First-principles data

We ran r²SCAN with HSE06 band edges on a N-on-O substitution (N_O) in B3 O9 Rb1 Zn4 (P2/c) (site 4g at 0.27 0.3 0.04) and found that its (1+/0) level relative to the valence band maximum is 0.78 eV, its (1+/0) level's depth below the conduction band minimum is 3.98 eV, its (0/1-) level relative to the valence band maximum is 2.26 eV and its (0/1-) level's depth below the conduction band minimum is 2.51 eV.
When a F-on-Te substitution (F_Te) in Hg2 Te3 Zn1 (Cc) (site 4a at 0.12 0.43 0.36) is calculated with HSE06, the (1+/0) level relative to the valence band maximum is 0.66 eV and the (1+/0) level's depth below the conduction band minimum is 0.00 eV.
When a K-on-Ba substitution (K_Ba) in Ba1 Cu1 Se1 Te2 Y1 (Cmcm) is calculated with HSE06, the (0/1-) level relative to the valence band maximum is 0.03 eV and the (0/1-) level's depth below the conduction band minimum is 1.24 eV.
When Cl on As's site in Ca3AsCl3 (Pm-3m) is calculated with r²SCAN+rVV10 with HSE06 band edges (remark: further charges may be stable), the (2+/1+) level relative to the valence band maximum is 2.40 eV and the (2+/1+) level's depth below the conduction band minimum is 0.32 eV.